First-principles data

6H-CdI₂ [P3m1], hole-type charge carriers; HSE06 + spin-orbit coupling; highest power factor over relaxation time (300 K) 11 ×10¹⁰ W/(m K² s); highest power factor over relaxation time (600 K) 27 ×10¹⁰ W/(m K² s); highest power factor over relaxation time (900 K) 40 ×10¹⁰ W/(m K² s)
Ba₂ZnZrS₅ [Cmc2₁], hole-type charge carriers; r2SCAN + spin-orbit coupling (remark: The undoped crystal's own electrons and holes change the coefficient by 10 μV/K or more up to 10¹⁸ per cm³ at 900 K, and the second set's often at heavier doping and lower temperature too. Those values hang on the gap, and on giving electrons and holes the same relaxation time. r2SCAN usually makes a gap too narrow. HSE06 gives these bands a gap of 1.78 eV); highest power factor over relaxation time (600 K) 16 ×10¹⁰ W/(m K² s)
Sb₄Se₃ [R-3m], conduction-band electrons; r2SCAN + spin-orbit coupling (remark: The undoped crystal's own electrons and holes change the coefficient by 10 μV/K or more up to 10²⁰ per cm³ at 300 K, up to 10²⁰ at 600 K and up to 10²⁰ at 900 K, and the second set's often at heavier doping and lower temperature too. Those values, of which some even have their sign reversed, hang on the overlap, and on giving electrons and holes the same relaxation time. r2SCAN can close a real gap. HSE06 gives these bands no gap); highest power factor over relaxation time (300 K) 12 ×10¹⁰ W/(m K² s); highest power factor over relaxation time (600 K) 25 ×10¹⁰ W/(m K² s); highest power factor over relaxation time (900 K) 32 ×10¹⁰ W/(m K² s)
CdSe [P6₃mc], hole-type charge carriers; HSE06 + spin-orbit coupling; highest power factor over relaxation time (900 K) 26 ×10¹⁰ W/(m K² s)
Y₄Si₂O₇S₃ [I4₁/amd], conduction-band electrons; r2SCAN + spin-orbit coupling; highest power factor over relaxation time (900 K) 11 ×10¹⁰ W/(m K² s)
alpha-TiNI [Pmmn], conduction-band electrons; r2SCAN + spin-orbit coupling (remark: The undoped crystal's own electrons and holes change the coefficient by 10 μV/K or more up to 10¹⁹ per cm³ at 300 K, up to 10²⁰ at 600 K and up to 10²⁰ at 900 K, and the second set's often at heavier doping and lower temperature too. Those values, of which some even have their sign reversed, hang on the gap, and on giving electrons and holes the same relaxation time. r2SCAN usually makes a gap too narrow. HSE06 gives these bands a gap of 0.47 eV); highest power factor over relaxation time (with a coefficient of at least 100 microvolt per K, 600 K) 7.0 ×10¹⁰ W/(m K² s)
KLi₆BiO₆ [R-3m], hole-type charge carriers; HSE06 + spin-orbit coupling; highest power factor over relaxation time (300 K) 38 ×10¹⁰ W/(m K² s); highest power factor over relaxation time (600 K) 65 ×10¹⁰ W/(m K² s); highest power factor over relaxation time (900 K) 77 ×10¹⁰ W/(m K² s)
Sr2InNbO6 [P21/c], holes; r2SCAN + spin-orbit coupling; highest power factor over relaxation time (300 K) 23 ×10¹⁰ W/(m K² s); highest power factor over relaxation time (600 K) 31 ×10¹⁰ W/(m K² s); highest power factor over relaxation time (900 K) 33 ×10¹⁰ W/(m K² s)
W₂MoSe₄S₂ [P3m1], conduction-band electrons; HSE06 + spin-orbit coupling; highest power factor over relaxation time (with a coefficient of at least 100 microvolt per K, 600 K) 11 ×10¹⁰ W/(m K² s); highest power factor over relaxation time (with a coefficient of at least 100 microvolt per K, 900 K) 16 ×10¹⁰ W/(m K² s)
IrP₃O₉ [P-1], hole-type charge carriers; r2SCAN + spin-orbit coupling (remark: The holes are so heavy that they may hop rather than move in bands, which the calculation assumes); highest power factor over relaxation time (300 K) 5.8 ×10¹⁰ W/(m K² s); highest power factor over relaxation time (600 K) 4.7 ×10¹⁰ W/(m K² s); highest power factor over relaxation time (900 K) 3.7 ×10¹⁰ W/(m K² s)
Rb₂CrO₄ [Pnma], hole-type charge carriers; r2SCAN + spin-orbit coupling (remark: The holes are so heavy that they may hop rather than move in bands, which the calculation assumes); highest power factor over relaxation time (600 K) 7.8 ×10¹⁰ W/(m K² s); highest power factor over relaxation time (900 K) 6.6 ×10¹⁰ W/(m K² s)
PtGeS3 [C2/m], electrons; HSE06 + spin-orbit coupling; highest power factor over relaxation time (300 K) 8.2 ×10¹⁰ W/(m K² s); highest power factor over relaxation time (900 K) 44 ×10¹⁰ W/(m K² s)
CaSn₂O₅ [Cmcm], hole-type charge carriers; HSE06 + spin-orbit coupling; highest power factor over relaxation time (600 K) 25 ×10¹⁰ W/(m K² s); highest power factor over relaxation time (900 K) 28 ×10¹⁰ W/(m K² s)
Pb₅I₂F₈ [R3m], hole-type charge carriers; r2SCAN + spin-orbit coupling; highest power factor over relaxation time (300 K) 3.1 ×10¹⁰ W/(m K² s); highest power factor over relaxation time (600 K) 8.5 ×10¹⁰ W/(m K² s); highest power factor over relaxation time (900 K) 15 ×10¹⁰ W/(m K² s)
CaSb₂F₁₂ [P-1], hole-type charge carriers; r2SCAN + spin-orbit coupling (remark: The holes are so heavy that they may hop rather than move in bands, which the calculation assumes); highest power factor over relaxation time (900 K) 3.7 ×10¹⁰ W/(m K² s)
CdCN3H6Br3 [C2/c], holes; r2SCAN + spin-orbit coupling; highest power factor over relaxation time (900 K) 16 ×10¹⁰ W/(m K² s)
Cu₂MoTe₄ [I-42m], conduction-band electrons; HSE06 + spin-orbit coupling; highest power factor over relaxation time (300 K) 12 ×10¹⁰ W/(m K² s); highest power factor over relaxation time (600 K) 36 ×10¹⁰ W/(m K² s); highest power factor over relaxation time (900 K) 51 ×10¹⁰ W/(m K² s)
beta-K2SO4-type Ba₂SiO₄, conduction-band electrons; r2SCAN + spin-orbit coupling; highest power factor over relaxation time (300 K) 5.7 ×10¹⁰ W/(m K² s); highest power factor over relaxation time (600 K) 21 ×10¹⁰ W/(m K² s); highest power factor over relaxation time (900 K) 38 ×10¹⁰ W/(m K² s)
CuAuSe₄ [P2₁/m], conduction-band electrons; r2SCAN + spin-orbit coupling (remark: The undoped crystal's own electrons and holes change the coefficient by 10 μV/K or more up to 10¹⁸ per cm³ at 300 K, up to 10¹⁹ at 600 K and up to 10²⁰ at 900 K, and the second set's often at heavier doping and lower temperature too. Those values hang on the gap, and on giving electrons and holes the same relaxation time. r2SCAN usually makes a gap too narrow. HSE06 gives these bands a gap of 0.52 eV); highest power factor over relaxation time (with a coefficient of at least 100 microvolt per K, 300 K) 4.4 ×10¹⁰ W/(m K² s)
Mg4CdS5 [P3m1], electrons; HSE06 + spin-orbit coupling; highest power factor over relaxation time (300 K) 1.8 ×10¹⁰ W/(m K² s); highest power factor over relaxation time (600 K) 3.4 ×10¹⁰ W/(m K² s); highest power factor over relaxation time (900 K) 4.9 ×10¹⁰ W/(m K² s)
NbO2I [Pnma], holes; HSE06 + spin-orbit coupling; highest power factor over relaxation time (300 K) 13 ×10¹⁰ W/(m K² s); highest power factor over relaxation time (600 K) 30 ×10¹⁰ W/(m K² s); highest power factor over relaxation time (900 K) 46 ×10¹⁰ W/(m K² s)
BaCu₂O₄ [I4₁/a], hole-type charge carriers; HSE06 + spin-orbit coupling; highest power factor over relaxation time (300 K) 21 ×10¹⁰ W/(m K² s); highest power factor over relaxation time (600 K) 23 ×10¹⁰ W/(m K² s); highest power factor over relaxation time (900 K) 23 ×10¹⁰ W/(m K² s)
GeSe₂ [Fdd2], hole-type charge carriers; HSE06 + spin-orbit coupling; highest power factor over relaxation time (600 K) 11 ×10¹⁰ W/(m K² s); highest power factor over relaxation time (900 K) 13 ×10¹⁰ W/(m K² s)
Bi₃InS₆ [R3m], hole-type charge carriers; r2SCAN + spin-orbit coupling (remark: The undoped crystal's own electrons and holes change the coefficient by 10 μV/K or more up to 10¹⁸ per cm³ at 600 K and up to 10¹⁹ at 900 K, and the second set's often at heavier doping and lower temperature too. Those values, of which some even have their sign reversed, hang on the gap, and on giving electrons and holes the same relaxation time. r2SCAN usually makes a gap too narrow. HSE06 gives these bands a gap of 0.81 eV); highest power factor over relaxation time (300 K) 8.2 ×10¹⁰ W/(m K² s); highest power factor over relaxation time (600 K) 18 ×10¹⁰ W/(m K² s); highest power factor over relaxation time (900 K) 30 ×10¹⁰ W/(m K² s)